First-principles data

| crystal | space group | case | method | remark | result |
|---|---|---|---|---|---|
| Ba2YMoO6 | Fm-3m | Sc substituting for Y, 1 in 4 | DFT-PBEsol | - | density of states within about 0.4 eV of the Fermi energy 0.344 states/eV per atom |
| orthorhombic Ca4Al3Si | Pmm2 | Zn at the Si position, 1 in 4 | DFT-r2SCAN | - | density of states within about 0.4 eV of the Fermi energy 0.536 states/eV per atom |
| orthorhombic Ag5CuSn2 | Fmm2 | neutral Cu vacancy, 32-atom cell | OFR2 | - | density of states within about 0.4 eV of the Fermi energy 0.294 states/eV per atom |
| tetragonal In5CP4 | I4/m | - | DFT-r2SCAN | - | density of states within about 0.4 eV of the Fermi energy 0.502 states/eV per atom |
| TaSn2S4Se2 | P-3m1 | - | rVV10 | - | density of states within about 0.4 eV of the Fermi energy 0.284 states/eV per atom |
| rhombohedral Bi2AsTe | R-3m | neutral He at an interstitial site, 32-atom cell | r²SCAN+SOC | - | density of states within about 0.4 eV of the Fermi energy 0.455 states/eV per atom |
| tetragonal MgIn9Ga2 | P4/mmm | - | DFT-HSE06 | - | density of states within about 0.4 eV of the Fermi energy 0.368 states/eV per atom |
| tetragonal V2Pd9Ni | P4/mmm | Au at the Pd position (site 2 of 4), 1 in 36 | r²SCAN+rVV10 | - | density of states within about 0.4 eV of the Fermi energy 0.941 states/eV per atom; spin polarization ratio near the Fermi energy 21.67 %; total magnetic moment per cell 17.03 μ_B; largest on-site spin moment 1.587 μ_B |
| trigonal Ta2WSe4Te2 | P3m1 | - | HISS | - | density of states within about 0.4 eV of the Fermi energy 0.434 states/eV per atom |
| Sc5Sn3 | P63/mcm | Ge substituting for Sn, 16.7% Ge | DFT-PBEsol | - | density of states within about 0.4 eV of the Fermi energy 0.752 states/eV per atom |
| orthorhombic Au5Cu6Zn | Immm | Ga at the Au position (site 2 of 3), 1 in 15 | DFT-HSE06 | - | density of states within about 0.4 eV of the Fermi energy 0.236 states/eV per atom |
| USAs | P4/nmm | neutral S vacancy, 24-atom cell | DFT-r2SCAN | - | density of states within about 0.4 eV of the Fermi energy 0.742 states/eV per atom; spin polarization ratio near the Fermi energy 71.78 %; total magnetic moment per cell 22.99 μ_B; largest on-site spin moment 2.471 μ_B |
| γ-TiAl | - | Cr at the Al position, 1 in 16 | DFT-r2SCAN | - | density of states within about 0.4 eV of the Fermi energy 0.821 states/eV per atom |
| monoclinic BaSi2 | C2/m | Ge at the Si position (site 2 of 2), 1 in 16 | optB88-vdW | doubtful: the average over energy may be far from the value at the Fermi level itself, and can even change the other way | density of states within about 0.4 eV of the Fermi energy 0.392 states/eV per atom |
| hexagonal NbC | P6_3/mmc | Ta at the Nb position (site 1 of 2), 1 in 24 | optPBE-vdW | - | density of states within about 0.4 eV of the Fermi energy 0.391 states/eV per atom |
| Rh | - | substitutional Zr impurity, 1 in 27 | DFT-PBEsol | - | density of states within about 0.4 eV of the Fermi energy 1.300 states/eV per atom |
| Pd5Zn | P-62m | - | DFT-r2SCAN | - | density of states within about 0.4 eV of the Fermi energy 1.218 states/eV per atom |
| cubic ZrNbCo4 | F-43m | neutral Nb vacancy, 24-atom cell | DFT-r2SCAN | - | density of states within about 0.4 eV of the Fermi energy 1.029 states/eV per atom; spin polarization ratio near the Fermi energy -22.14 %; total magnetic moment per cell 19.02 μ_B; largest on-site spin moment 1.746 μ_B |
| cubic CoGaSn | F-43m | Zn at the Ga position, 1 in 8 | revTPSS | - | density of states within about 0.4 eV of the Fermi energy 0.692 states/eV per atom |
| hexagonal Ti4GeC2Bi | P-6m2 | neutral Ti-on-Bi antisite defect, 32-atom cell | DFT-PBEsol | - | density of states within about 0.4 eV of the Fermi energy 0.610 states/eV per atom |
| CaMn2C2 | Fddd | - | TM | - | density of states within about 0.4 eV of the Fermi energy 0.549 states/eV per atom; spin polarization ratio near the Fermi energy -45.27 %; largest on-site spin moment 1.010 μ_B |
| cubic AuCuSi | F-43m | neutral O at an interstitial site, 24-atom cell | BEEF-vdW | - | density of states within about 0.4 eV of the Fermi energy 0.335 states/eV per atom |
| tetragonal Ni6Zn2C | P4/mmm | B at the C position, 1 in 4 | DFT-PBEsol | - | density of states within about 0.4 eV of the Fermi energy 0.696 states/eV per atom |
| Ge3C2 | Imm2 | - | DFT-PBEsol | - | density of states within about 0.4 eV of the Fermi energy 0.092 states/eV per atom |
| cubic Pd7Cu | Fm-3m | neutral Pd vacancy (next to 12 Pd), 32-atom cell | DFT-HSE06 | doubtful | density of states within about 0.4 eV of the Fermi energy 0.900 states/eV per atom |
| tetragonal BaPt4B4 | I4/m | - | DFT-r2SCAN | - | density of states within about 0.4 eV of the Fermi energy 0.217 states/eV per atom |
| hexagonal Ba2AgAuSb2 | P-6m2 | - | MVS | - | density of states within about 0.4 eV of the Fermi energy 0.115 states/eV per atom |
| LaCoIr | Imma | - | DFT-HSE06 | - | density of states within about 0.4 eV of the Fermi energy 0.540 states/eV per atom; max. Γ phonon freq. (computed cell) 217.0 cm⁻¹ |
| rhombohedral Ag5Al3 | R3m | In at the Ag position (site 4 of 5), 1 in 20 | MS1 | - | density of states within about 0.4 eV of the Fermi energy 0.279 states/eV per atom |
| cubic MgCu4Bi | F-43m | As at the Bi position, 1 in 4 | DFT-PBEsol | - | density of states within about 0.4 eV of the Fermi energy 0.324 states/eV per atom |
| tetragonal HfAlC2 | P4/mmm | neutral C vacancy (next to 4 Al and 2 Hf), 32-atom cell | DFT-PBEsol | - | density of states within about 0.4 eV of the Fermi energy 0.355 states/eV per atom |
| IrAl3 | P63/mmc | Pd substituting for Ir, 5.56% Pd | HISS | - | density of states within about 0.4 eV of the Fermi energy 0.161 states/eV per atom |